DFT results

crystal  symmetry  system  method  remark  formation energy [eV]
FeNi5B6  Amm2  neutral B vacancy (site 2 of 4), 36-atom cell, from the pure elements  HSE06  doubtful: it includes the strain energy of another functional's geometry  0.42
HgTl2SnI4  No. 12  neutral He interstitial defect, supercell size: 24 atoms, reference: pure elements  LAK  doubtful: it includes the strain energy of another functional's geometry  0.47
SrCaZn2As3  P-1  neutral As vacancy (7-fold site), 28-atom cell, from the pure elements  PET-OMat-S+D3(BJ) (machine-learned potential)  -  2.64
MoAl12  No. 204  neutral Al interstitial, Mo-rich limit, 52-atom supercell  r2SCAN+SOC  doubtful: it includes the strain energy of another functional's geometry  2.12
Hf2Zn3In  No. 69  neutral Hf-site vacancy (next to 2 Hf, 2 In and 10 Zn), supercell size: 36 atoms, reference: pure elements  PBEsol  -  2.28
YNi4Sb2  No. 136  neutral Y-site vacancy, supercell size: 28 atoms, reference: pure elements  TM  doubtful: it includes the strain energy of another functional's geometry  3.23
In5GaSb6  No. 1  neutral In-site vacancy (site 1 of 3), supercell size: 36 atoms, reference: pure elements  LDA  doubtful: it includes the strain energy of another functional's geometry  2.55
NbW3S4Se4  No. 187  neutral S-site vacancy (next to 3 W), supercell size: 36 atoms, reference: pure elements  rev-vdW-DF2  -  3.69
double perovskite Cs2NaSbCl6  Fm-3m  neutral Sb vacancy, 40-atom cell, from the pure elements  LDA  doubtful: it includes the strain energy of another functional's geometry  5.87
V6CrGe  No. 200  neutral vanadium antisite on the Cr site, supercell size: 32 atoms, reference: pure elements  PBEsol  -  0.07
MgLaSn  No. 194  neutral C interstitial defect, supercell size: 36 atoms, reference: pure elements  PBEsol  -  1.79
As3Se2  No. 166  neutral Se-site vacancy, As-rich limit, 35-atom supercell  r2SCAN+D3(BJ)  -  -0.10
Pd12CuSb3  No. 123  neutral Cu antisite on the Sb site (site 1 of 2), supercell size: 32 atoms, reference: pure elements  BEEF-vdW  doubtful: it includes the strain energy of another functional's geometry  0.99
In5Ga2AsSb6  No. 1  neutral In antisite on the Ga site (next to 2 As and 2 Sb), supercell size: 28 atoms, reference: pure elements  PBEsol  -  -0.04
TiRuO3  R-3  neutral C interstitial, 40-atom cell, from the pure elements  r2SCAN+D3(BJ)  doubtful: the cell isn't fully relaxed  4.01
InGa4Al2P7  No. 160  neutral In antisite on the P site (site 3 of 7), supercell size: 42 atoms, reference: pure elements  PBEsol  doubtful: it relaxed to a cell whose proportions differ from the given one's by over 8%  3.83